[RPBE on r2SCAN geometries] B_W substitutional defect in amorphous W2C, unweighted average over sites (remark: not checked against measurements; a learned potential made the glass): formation energy of the substitutional atom, bulk B and W references = 0.90 eV
[HSE06 hybrid DFT] 4H-SiC (space group P63mc), F on C's site next to Si on C's site, in its lowest form at each charge (remark: it may have changed its form; not checked against measurements): Fermi level above E_V at which the stable charge state changes between +1 and 0, with +2% biaxial strain in the (001) plane = 2.794 eV